DFT results

Al at the Σ3 (112)[1-10] symmetric tilt grain boundary (coherent twin) in bcc W, substituting for W, 1.36 solute atoms per nm² by r²SCAN + Landauer transport (remark: this method missed its lab check on pure metals' clean boundaries; the functionals differ widely on the added resistance; may not be converged) => solute-induced increase in specific grain boundary resistance 0.186 fΩ m², specific resistance 1.18 fΩ m², mean reflection coefficient for electrons 49.8 %, ballistic Landauer conductance per unit area 0.4212 ×10¹⁵ S/m²
fcc Ir Σ7(321)[-111] symmetric tilt GB with Mo solute, substituting for Ir, 3.62 solute atoms per nm² by LAK + Landauer transport (remark: the same calculation in r2SCAN missed its lab check on pure metals' clean boundaries; the solute hardly binds there; the solute's site lies off the boundary plane; may not be converged) => solute-induced increase in specific grain boundary resistance 0.186 fΩ m², specific resistance 1.00 fΩ m², mean reflection coefficient for electrons 66.4 %, ballistic Landauer conductance per unit area 0.6629 ×10¹⁵ S/m²
Mg at the Σ9 symmetric tilt GB in fcc Cu with boundary plane (114) and tilt axis [1-10], substituting for Cu, 3.69 solute atoms per nm² by r²SCAN + Landauer transport (remark: this method missed its lab check on pure metals' clean boundaries; a lower structure may exist; may not be converged) => solute-induced increase in specific grain boundary resistance 0.018 fΩ m², specific resistance 0.136 fΩ m², mean reflection coefficient for electrons 13.3 %, ballistic Landauer conductance per unit area 0.9815 ×10¹⁵ S/m²
F at the (21-31) twin boundary in hcp Ru, substituting for Ru, 3.21 solute atoms per nm² by PBEsol + Landauer transport (remark: the same calculation in r2SCAN missed its lab check on pure metals' clean boundaries; the solute changed the boundary's structure; may not be converged) => solute-induced increase in specific grain boundary resistance 0.125 fΩ m², specific resistance 0.892 fΩ m², mean reflection coefficient for electrons 57.3 %, ballistic Landauer conductance per unit area 0.6428 ×10¹⁵ S/m²
C at the Σ9 symmetric tilt GB in fcc Rh with boundary plane (114) and tilt axis [1-10], interstitial, 3.26 solute atoms per nm² by PBEsol + Landauer transport (remark: the same calculation in r2SCAN missed its lab check on pure metals' clean boundaries; may not be converged) => solute-induced increase in specific grain boundary resistance 0.128 fΩ m², specific resistance 0.547 fΩ m², mean reflection coefficient for electrons 56.3 %, ballistic Landauer conductance per unit area 1.030 ×10¹⁵ S/m²